At the WC level, TiW₂N₃ in I4/mmm, No. 139 shows a density of states within about 0.2 eV of the Fermi level of 0.535 states/eV per atom.